* lanthanum rhodium oxide (La3RhO7) (space group #63): r2SCAN meta-GGA overpotential of oxygen evolution 0.48 V, free energy of the step from OH to O 1.64 eV, free energy of adsorbed OH -0.04 eV, distance from 1.6 eV of the free energy of the step from OH to O 0.04 eV
* Mg29Ag2GeO32 (space group #65), face: (1 1 0): r2SCAN meta-GGA overpotential of oxygen evolution 1.01 V, free energy of the step from OH to O 2.24 eV, free energy of adsorbed OH 1.02 eV
* nickel manganese oxide (NiMnO2) (space group #166), u: Mn 0: r²SCAN+U with 0 eV on Mn overpotential of oxygen evolution 0.40 V, free energy of the step from OH to O 1.63 eV, free energy of adsorbed OH 0.54 eV
* Mn2SiO4 olivine: r²SCAN+U overpotential of oxygen evolution 0.48 V, free energy of the step from OH to O 1.71 eV, free energy of adsorbed OH 0.53 eV, distance from 1.6 eV of the free energy of the step from OH to O 0.11 eV
* NiMn2O4 (space group P4122): r²SCAN+U overpotential of oxygen evolution 0.88 V, free energy of the step from OH to O 2.11 eV, free energy of adsorbed OH 1.62 eV
* wolframite-type MoMnO4, face: (1 1 0): r²SCAN+U overpotential of oxygen evolution 0.96 V, free energy of the step from OH to O 2.19 eV, free energy of adsorbed OH 1.02 eV
* spinel Fe2MnO4: r²SCAN+U overpotential of oxygen evolution 0.63 V, free energy of the step from OH to O 1.57 eV, free energy of adsorbed OH 1.86 eV
* potassium nickel oxide (KNiO2) (space group #12): r²SCAN+U overpotential of oxygen evolution 0.94 V, free energy of the step from OH to O 2.17 eV, free energy of adsorbed OH 0.80 eV, distance from 1.6 eV of the free energy of the step from OH to O 0.57 eV
* manganese oxide (Mn5O8) (space group #12): r²SCAN+U overpotential of oxygen evolution 0.59 V, free energy of the step from OH to O 1.82 eV, free energy of adsorbed OH 0.73 eV, distance from 1.6 eV of the free energy of the step from OH to O 0.22 eV
* Mg2NiMnO4 (space group P4/mmm), face: (1 0 0): r²SCAN+U overpotential of oxygen evolution 0.84 V, free energy of the step from OH to O 2.07 eV, free energy of adsorbed OH 0.58 eV
* nickel cobalt oxide (NiCoO2) (space group #166): r²SCAN+U overpotential of oxygen evolution 0.59 V, free energy of the step from OH to O 1.82 eV, free energy of adsorbed OH 1.43 eV
* ferberite (WFeO4), u: Fe 1.7: r²SCAN+U with 1.7 eV on Fe overpotential of oxygen evolution 1.06 V, free energy of the step from OH to O 2.29 eV, free energy of adsorbed OH 0.64 eV
* Mn2As2O7 (space group #5): r2SCAN meta-GGA overpotential of oxygen evolution 0.57 V, free energy of the step from OH to O 1.80 eV, free energy of adsorbed OH 0.45 eV, distance from 1.6 eV of the free energy of the step from OH to O 0.20 eV
* barium silver oxide (Ba3Ag2O5) (space group #61): r2SCAN meta-GGA overpotential of oxygen evolution 0.45 V, free energy of the step from OH to O 1.59 eV, free energy of adsorbed OH 0.57 eV, distance from 1.6 eV of the free energy of the step from OH to O 0.01 eV
* Na2CoSiO4 (space group Pc), face: (0 1 0), u: Co 4: r²SCAN+U with 4 eV on Co overpotential of oxygen evolution 1.10 V, free energy of the step from OH to O 2.33 eV, free energy of adsorbed OH 0.77 eV
* Ni4FeO5 (space group I4/m): r2SCAN meta-GGA overpotential of oxygen evolution 0.70 V, free energy of the step from OH to O 1.20 eV, free energy of adsorbed OH -0.11 eV
* strontium gallium ruthenium oxide (Sr2GaRuO6) (space group #87): r2SCAN meta-GGA overpotential of oxygen evolution 0.71 V, free energy of the step from OH to O 1.03 eV, free energy of adsorbed OH 0.40 eV, distance from 1.6 eV of the free energy of the step from OH to O 0.57 eV
* magnesium nickel chromium oxide (MgNiCrO4) (space group #91): r²SCAN+U overpotential of oxygen evolution 0.69 V, free energy of the step from OH to O 1.08 eV, free energy of adsorbed OH 1.14 eV, distance from 1.6 eV of the free energy of the step from OH to O 0.52 eV
* Ni3MnO4 (space group I4/mmm): r²SCAN+U overpotential of oxygen evolution 0.72 V, free energy of the step from OH to O 1.95 eV, free energy of adsorbed OH 0.85 eV
* GaFeCdCaO5 (space group #19), u: Fe 0: r²SCAN+U with 0 eV on Fe overpotential of oxygen evolution 0.49 V, free energy of the step from OH to O 1.72 eV, free energy of adsorbed OH 0.15 eV
* sodium manganese tungsten oxide (NaMnW2O8) (space group #2): r2SCAN meta-GGA overpotential of oxygen evolution 0.50 V, free energy of the step from OH to O 1.73 eV, free energy of adsorbed OH 1.11 eV, distance from 1.6 eV of the free energy of the step from OH to O 0.13 eV
* MnRh2O4 (space group Fd-3m), face: (1 0 0): r²SCAN+U overpotential of oxygen evolution 0.71 V, free energy of the step from OH to O 1.39 eV, free energy of adsorbed OH 0.07 eV